First-principles data

According to harmonic transition-state theory on r²SCAN+rVV10//rev-vdW-DF2, the reaction Ru(dmbd)(CO)2* → Ru(CO)2* + dmbd* on Ru(10-15) (dmbd: 2,3-dimethylbutadiene) (remark: the same calculation in rev-vdW-DF2 missed its lab check on barriers; a bond is so stretched that an adsorbate may be little more than its pieces) has a log10 of the forward rate constant in s⁻¹ (200 °C) of 7.1, a log10 of the forward rate constant in s⁻¹ (300 °C) of 8.0 and a log10 of the forward rate constant in s⁻¹ (400 °C) of 8.7.

At the harmonic transition-state theory on optB88-vdW//rev-vdW-DF2 level, the BCl(a) → B(a) + Cl(a) dissociation step on the Mo(110) facet (remark: the same calculation in rev-vdW-DF2 missed its lab check on barriers) shows a log10 of the forward rate constant in s⁻¹ (200 °C) of 7.6, a log10 of the forward rate constant in s⁻¹ (300 °C) of 8.3, a log10 of the forward rate constant in s⁻¹ (400 °C) of 8.9 and a log10 of the backward rate constant in s⁻¹ (300 °C, per site at unit coverages) of 3.3.